DFT results

Formula, Symmetry, Case, Theory, Remark, Result
Al3Ni5, "Cmmm, orthorhombic", "Ni_{Al}, site of multiplicity 4 and symmetry m2m, with the a axis shorter than b", r²SCAN + dilute-defect thermodynamics with r²SCAN vibrations, not checked against measurements, "log10 of the equilibrium defect concentration per lattice site at 400 °C in the stoichiometric crystal -7.9; log10 c_eq (per lattice site) at 400 °C, Al-rich by 0.2 at.% -9.2; log10 c_eq (per lattice site) at 400 °C, Ni-rich by 0.2 at.% -6.7"
Al2Sc, "Fd-3m, cubic", "Sc_{i}, Sc-Sc dumbbell on Sc's site, oriented about ⟨1-10⟩", RPBE + dilute-defect thermodynamics with r²SCAN vibrations, not checked against measurements, "log10 of the equilibrium defect concentration per lattice site at 400 °C in the stoichiometric crystal -35.2; log10 c_eq (per lattice site) at 400 °C, Al-rich by 0.2 at.% -39.5; log10 c_eq (per lattice site) at 400 °C, Sc-rich by 0.2 at.% -30.8"
dinickel silicide (Ni2Si), "Pnma, orthorhombic", "Si_Ni antisite paired with an Ni interstitial, lowest such form found", r²SCAN + dilute-defect thermodynamics with r²SCAN vibrations, not checked against measurements, "log10 of the equilibrium defect concentration per lattice site at 400 °C in the stoichiometric crystal -28.9; log10 c_eq (per lattice site) at 400 °C, Ni-rich by 0.2 at.% -31.8; log10 c_eq (per lattice site) at 400 °C, Si-rich by 0.2 at.% -20.2"
Al3Os2, "I4/mmm, tetragonal", "V_{Al}, site of multiplicity 4 and symmetry 4mm", PBEsol + dilute-defect thermodynamics with r²SCAN vibrations, the same calculation in r2SCAN missed its lab check on diffusion in compounds; uses lower magnetic states in which it wasn't relaxed, "log10 of the equilibrium defect concentration per lattice site at 400 °C in the stoichiometric crystal -17.0; log10 c_eq (per lattice site) at 400 °C, Al-rich by 0.2 at.% -20.3; log10 c_eq (per lattice site) at 400 °C, Os-rich by 0.2 at.% -13.7"